Calculated properties

With PET-MAD-S 1.6 (machine-learned potential), we obtain for InScAl2N4 (space group P3m1) (remark: without LO-TO splitting) a highest zone-center phonon of 773 cm⁻¹.